Calculated properties

1. monoclinic C₁₈H₁₇NO₄ [P2₁]: r²SCAN+rVV10 electron DOS effective mass 11 mₑ, effective density of states in the conduction band at room temperature 9.5e+20 cm^-3, gap to the next-higher conduction band 0.00 eV, mh* 7.8 mₑ, density-of-states mass md* for holes 6.9 mₑ, effective DOS Nv (T = 300 K) 4.6e+20 cm^-3
2. triclinic C₂₈H₂₄N₆NiO₄S₄ [P1̄]: r²SCAN+rVV10 shifted to the HSE06 gap theoretical absorption onset relative to the band gap 0.08 eV, photon energy hν at the 10 per micron onset of direct absorption 2.43 eV, direct absorption coefficient at 589 nm 0.080 per μm, ideal solar conversion efficiency of a 0.5 micron thick PV cell without phonon-assisted absorption 14.7 %
3. monoclinic Ag₂Al₂TeSe₃ [C2]: HSE06 hybrid DFT theoretical minimum direct energy gap 2.20 eV, theoretical band-gap energy (incl. SOC) 2.11 eV, theoretical SOC-corrected minimum direct gap 2.11 eV
4. tetragonal rubidium beryllium hydride (Rb₃BeH₅) [I4/mcm]: r²SCAN shifted to the HSE06 gap RI (long-wavelength limit) 1.64, electronic part of the relative permittivity (εel) 2.67, n at 589 nm 1.67, double refraction at long wavelengths 0.010, Δn(589 nm) 0.011, constringence 28
5. monoclinic calcium gold silicide (Ca₃Au₈Si₃) [C2/m]: r2SCAN meta-GGA mean Bader atomic volume of calcium 13.1 Å^3, mean Bader atomic volume of gold 23.9 Å^3, mean Bader atomic volume of silicon 14.1 Å^3
6. hexagonal magnesium nickel phosphide (Mg₂Ni₃P) [P6₃/mmc]: r2SCAN meta-GGA λ at the reflectance dip 550 nm, dip reflectivity R_dip 45 %
7. Tl3AlS3 [P21/c]: r²SCAN+rVV10 mean Bader atomic volume of thallium 29.7 Å^3, mean Bader atomic volume of aluminum 5.1 Å^3, mean Bader atomic volume of sulfur 30.7 Å^3
8. Mg14CoVO16 [Pmmm]: r²SCAN+U linear pressure coefficient of Eg -8.0 meV/GPa, theoretical change in band gap per unit volumetric strain 1.35 eV, d ln M/d ln V 0.12, hydrostatic bulk modulus 170 GPa
9. orthorhombic SrIrAl₄ intermetallic [Pmma]: r2SCAN meta-GGA real part of the dielectric function at 633 nm 11, ε″(633 nm) 22
10. LaMgAg4 [F-43m]: r2SCAN meta-GGA K0 76 GPa
11. ScWF6 [R-3]: r²SCAN+U energy above hull (E_hull) 0.0 meV per atom, density 4.74 g/cm^3
12. tetragonal Rb₂EuP₄O₁₂ [I4̄]: HSE06 hybrid DFT theoretical minimum direct energy gap 2.89 eV